## CaLaAgTe$_{2}$Se (Cmcm, no. 63)
r2SCAN+rVV10 results
volume: 29.1 Å^3/atom

## Sr$_{2}$Pd$_{3}$InAs$_{4}$ (P-4m2, no. 115)
r²SCAN results
Pd–As nearest-neighbor distance: 2.51 Å
In–As nearest-neighbor distance: 2.75 Å
Sr–As nearest-neighbor distance: 3.35 Å